compound	space group	system	theory	site-averaged isomer shift δIS (CaSnO3 or SnO2 reference) [mm/s]
Sn4SbTe7	P-3m1	tin-119 Mössbauer spectra	r2SCAN+rVV10	2.76
ordered Na0.5Li2.5Sn2	R3m	tin-119 Mössbauer spectra	DFT (r2SCAN)	2.16
CaCu6Sn6	Immm	tin-119 Mössbauer spectra	DFT (r2SCAN)	2.18
Sr3Zn2Sn3	Cmcm	119Sn Mössbauer spectrum	DFT (r2SCAN)	1.93
MnPt12Sn3	P4/mmm	119Sn Mössbauer spectrum	DFT (r2SCAN)	1.42
Sn2GeS4	P21/m	tin-119 Mössbauer spectra	r2SCAN+rVV10	3.63
Sr3RhSn2	Pnma	119Sn Mössbauer spectrum	DFT (r2SCAN)	1.96
Eu2Au2Sn5	P21/m	tin-119 Mössbauer spectra	DFT (r2SCAN)	2.31
LiSn2F5	Cc	tin-119 Mössbauer spectra	DFT (r2SCAN)	3.66
Sr2Pd5Sn3	Ibam	tin-119 Mössbauer spectra	DFT (r2SCAN)	1.82
SrSn2Te3	Pmc21	tin-119 Mössbauer spectra	r2SCAN+rVV10	3.41
Sn4BiSbTe2	P2/m	tin-119 Mössbauer spectra	r2SCAN+rVV10	2.91
Ba2MgGa3Sn4	P-4m2	tin-119 Mössbauer spectra	DFT (r2SCAN)	2.16
Ca2Ir2InSn3	Cm	119Sn Mössbauer spectrum	DFT (r2SCAN)	1.74
YPdSn3	I4mm	tin-119 Mössbauer spectra	DFT (r2SCAN)	2.14
Sr2AuZn4Sn3	P-4m2	tin-119 Mössbauer spectra	DFT (r2SCAN)	1.88
AuSn4Sb	Cmcm	tin-119 Mössbauer spectra	DFT (r2SCAN)	2.46
Sr2La4Sn3O2	I4/mmm	tin-119 Mössbauer spectra	DFT (r2SCAN)	1.88
CaRh2Sn4	Pnma	tin-119 Mössbauer spectra	DFT (r2SCAN)	1.89
Ba2Pd12Sn7	P-3	tin-119 Mössbauer spectra	DFT (r2SCAN)	1.84
La2ScPt4Sn3	P-4m2	119Sn Mössbauer spectrum	DFT (r2SCAN)	1.52
YNiSn3	Pbcm	119Sn Mössbauer spectrum	DFT (r2SCAN)	2.09
Sn2(SO4)3	R-3	tin-119 Mössbauer spectra	DFT (r2SCAN)	2.07
Sr3Co2Sn7	Cmmm	tin-119 Mössbauer spectra	DFT (r2SCAN)	2.18
Ca3InSn3	C2/m	tin-119 Mössbauer spectra	DFT (r2SCAN)	2.05
La2AuSn3	Fmmm	119Sn Mössbauer spectrum	DFT (r2SCAN)	1.81
Sn2SeS3	R-3m	119Sn Mössbauer spectrum	r2SCAN+rVV10	1.14
Ca2Ni3CuSn4	P-4m2	tin-119 Mössbauer spectra	DFT (r2SCAN)	1.76
LaPd6Sn4	P-6m2	tin-119 Mössbauer spectra	DFT (r2SCAN)	1.73
Ca2RhPd3Sn4	P-4m2	tin-119 Mössbauer spectra	DFT (r2SCAN)	1.77
Zr2Co3Sn2	R3m	tin-119 Mössbauer spectra	DFT (r2SCAN)	1.39
SrIn6Sn5	Immm	tin-119 Mössbauer spectra	DFT (r2SCAN)	2.69